Calculations on Sc6TeO12 (R-3) with HSE06+BSE yield an electron–hole binding energy of the lowest direct excitonic state of 0.922 eV and a refractive index at 589 nm including excitonic effects of 2.086.

Calculations on KBa2O6Br (R-3) (on the lattice of KBa2O6I) with HSE06+BSE yield an electron–hole binding energy of the lowest direct excitonic state of 1.798 eV.